Simulation summary

SOGGA gives trigonal Lu₂S₂Te [P3̄m1] an electron effective mass of 0.34 m_e.

MACE-MPA-0 (machine-learned potential) gives tetragonal ordered LuW₀.₅Mo₀.₅ [P4mm] (remark: without LO-TO splitting) a maximum zone-center phonon frequency (no LO-TO splitting) of 156 1/cm.